Computed values

ωB97X-D3(BJ) gives the saddle point for the gas-phase B(CH2CH3)(CH3)2 + Zn(C2H5)2 → B(CH2CH3)2(CH3) + Zn(C2H5)(CH3) ligand-exchange reaction (singlet path, step 2 of 2) a d(Zn–C) for the bond formed by the reaction of 2.03 Å and a Zn-C Mayer bond order (bond formed by the reaction) of 0.78.
ωB97X-D3(BJ) gives the Zn(C2H5)2 + H2O2 → Zn(C2H5)(OOH) + C2H6 TS (protolysis, gas phase) (singlet path) a Zn···C separation in the bond undergoing cleavage of 2.18 Å, a Mayer bond order of the breaking Zn–C bond of 0.51, a H···O separation in the bond undergoing cleavage of 1.28 Å, a Mayer bond order of the breaking H–O bond of 0.39, an interatomic distance R(Zn-O) of the incipient bond of 2.18 Å and a Mayer bond order (MBO) of the Zn–O bond being formed of 0.46.